* N₂H₄* → NH₂NH* + H* on EtCp-precovered Rh(211) (1.7 EtCp/nm²), supercell area of 1.78 nm²: r2SCAN+rVV10//rev-vdW-DF2 (remark: the same calculation in rev-vdW-DF2 missed its lab check on clean surfaces' barriers; any barrier to entering the layer is left out; the slab's lower magnetic state isn't used) transition-state energy relative to the gas-phase reactant -0.94 eV
* the reaction CH3CH(CH3)OH* → CH3CH(CH2)OH* + H* on Mo(110) precovered with 8.0 Cl per nm², 1.12 nm² cell: optB88-vdW//rev-vdW-DF2 (remark: the same calculation in rev-vdW-DF2 missed its lab check on clean surfaces' barriers; the barrier may be too high, as the path starts above the reactants' lowest state; the layer rearranges into a higher form than its reference, and a lower one may exist) transition-state energy relative to the gas-phase reactant 1.15 eV, ΔE_TS relative to the clean surface (gas-phase reference for both) 1.46 eV
* the reaction HCOOH* → HCOO* + H* on Ir(111) precovered with 1.9 (Cp) per nm², 1.61 nm² cell: r2SCAN+rVV10//rev-vdW-DF2 (remark: the same calculation in rev-vdW-DF2 missed its lab check on clean surfaces' barriers; the layer has a lower arrangement that the search missed; any barrier to entering the layer is left out) transition-state energy relative to the gas-phase reactant -0.64 eV
* reaction Ru(dmpd)2* → Ru(CH3C(CH)CHC(CH2)CH3)(dmpd)* + H* on Ru(0001) precovered with 5.0 H per nm², 1.59 nm² cell, dmpd: 2,4-dimethylpentadienyl: r2SCAN+rVV10//rev-vdW-DF2 (remark: the same calculation in rev-vdW-DF2 missed its lab check on clean surfaces' barriers; the search may have missed a lower arrangement of the layer; any barrier to entering the layer is left out) transition-state energy relative to the gas-phase reactant -1.56 eV
* reaction Cu(hfac)(cod)* → Cu(hfac)* + cod* on Al-terminated θ-CuAl2(001) precovered with 21.9 Cu per nm², 1.83 nm² cell, cod: 1,5-cyclooctadiene, hfac: hexafluoroacetylacetonate: r2SCAN+rVV10//rev-vdW-DF2 (remark: the same calculation in rev-vdW-DF2 missed its lab check on clean surfaces' barriers; the barrier may be far too high, as the path may not begin at the reactant's lowest pose; counts from the reactant's rearranged layer; the top may be too high, as its layer is in a higher form than the reactant's; the layer is metastable; only an estimate, as no saddle converged) transition-state energy relative to the gas-phase reactant -2.49 eV
* reaction Ru(dmbd)(CO)3* → Ru(CO)3* + dmbd* on Al-terminated RuAl(100) precovered with 14.9 Al per nm², 1.61 nm² cell, dmbd: 2,3-dimethylbutadiene: RPBE//rev-vdW-DF2 (remark: the barrier may be far too high, as the path may not begin at the reactant's lowest pose; the layer is metastable; only an estimate, as no saddle converged; further bonds break past the saddle) transition-state energy relative to the gas-phase reactant 1.13 eV
* the reaction Si3H8* → SiH3SiHSiH3* + H* on Si-terminated Mo3Si(110) precovered with 14.8 F per nm², 1.35 nm² cell: RPBE//rev-vdW-DF2 (remark: the surface itself rearranges; counts from the reactant's rearranged layer; may include a further rebuilding of the surface) transition-state energy relative to the gas-phase reactant 2.51 eV